Formula, Space group, Case, Functional, Remark, Result
diamond cubic Si, #227, "Au_Si–C_i, charge -2, Cs symmetry, local vibrational mode: the 2nd highest of 2", r²SCAN, -, change in harmonic wavenumber when the defect's carbon-12 atom is replaced by carbon-13 -19.7 cm^-1; harmonic frequency shift on substituting ³⁰Si for ²⁸Si at a neighboring site 1.82 Å from the defect C atom -4.2 cm^-1
H-terminated Si0.5Ge0.5(100)-(2×1) (one H per dimer atom), -, "recoil ejection of GeH from the surface, kick along the outward normal to the group GeH as a whole, which has 1 Ge-Ge and 2 Ge-Si bonds to the surface and whose Ge lies 1.46 Å below the highest atom, 1.22 nm² cell at 0 K", r2SCAN+rVV10 on r2SCAN geometries, not checked against measurements, energy required to fully detach neutral GeH without re-optimisation of either fragment 6.40 eV
"Ga–Te pair (neutral atoms, isolated)", -, "lowest electronic state obtained, classical binary collision, repulsive part of the potential only, energy in the centre-of-mass frame", scalar-relativistic r2SCAN, not checked against measurements, diffusion cross-section Q⁽¹⁾ at E = 100 eV 4.54 Å²; diffusion cross-section Q⁽¹⁾ at E = 300 eV 2.91 Å²; diffusion cross-section Q⁽¹⁾ at E = 1000 eV 1.64 Å²; diffusion cross-section Q⁽¹⁾ at E = 3000 eV 0.858 Å²
gas-phase reaction B(SiH3)Cl2 → BCl2 + SiH3, -, -, PBE0-D3(BJ), -, "B-Si internuclear distance to the outgoing ligand in the undissociated reactant 2.019 angstrom; overall Wiberg-Mayer bond order between the leaving ligand and the rest of the complex 0.97; relaxed bond stiffness (inverse compliance) of the bond being cleaved 214 N/m; q_Bader(LG), reactant (LG = leaving group) 0.60 e; vertical bond dissociation energy, electronic energy only 361 kJ/mol"
Re_Hf in free-standing monolayer 1T-HfSe2, -, -, HSE, "such sites, shapes and spins missed their lab check", total spin magnetisation (q = 0) 3 μB; Re–Se bond length to the nearest neighbor (q = 0) 2.58 angstrom; net Bader charge of Re in the 0 charge state 1.09 e; total spin magnetisation (q = -1) 2 μB; Re–Se bond length to the nearest neighbor (q = -1) 2.58 angstrom; net Bader charge of Re in the -1 charge state 0.89 e
S substituting for Ti at the coincidence interface of C54 TiSi2(001) with bcc Ta(110), -, "area per solute atom 1.18 nm², surface unit cell ratio 6:15, rotation angle 10.7°, Ta strain 1.6% and 0.2%, axis convention a < b < c", GGA-PBEsol, "the same calculation in r2SCAN missed its lab check; an idealized interface, with no sites tried inside the Ta; the conductor would break within itself first", "ΔW_sep per solute atom (Rice-Wang), solute on the TiSi2 fracture surface, negative for embrittlement -1.17 eV"
single Cu interstitial in amorphous SiO2 containing one OH group for every six Si atoms, -, "charge 0 e, most stable site in each amorphous cell, cell-averaged", r²SCAN, this method missed its lab check; the glass is a bond-switching model, d_NN of Cu 1.49 angstrom
"aminated monoclinic HfO2(001), with 3.8 bridging NH2 and 3.8 bridging OH per nm²", -, "etch step *Hf + *NH2 + HF(g) + NH3(g) → *Hf-F + NH3(g) + NH3(g) (HF turning NH2 into NH3, with NH3 as the proton's relay), 1.06 nm² cell", rev-vdW-DF2//r2SCAN+rVV10, "not checked against measurements; a lower path may exist; the surface is metastable, as it has a lower form", ΔE‡ relative to the adsorbed state 0.06 eV; transition-state energy relative to the separated reactants -1.18 eV; backward barrier from the adsorbed product state 0.61 eV